{"formula": "YCo2In", "sg": "Pmma", "xc": "DFT-r2SCAN", "calculated E_g [eV]": 0.00}
{"formula": "Pd7InGa2", "sg": "I4/mmm", "xc": "r2SCAN+rVV10", "enthalpy of formation [eV per atom]": -0.52}
{"formula": "Pt6AuSn", "sg": "Fm-3m", "xc": "DFT-r2SCAN", "net spin moment [μB per atom]": 0.00}
{"formula": "HgP2", "sg": "P-3m1", "xc": "DFT-HSE06", "calculated minimum direct energy gap [eV]": 0.53}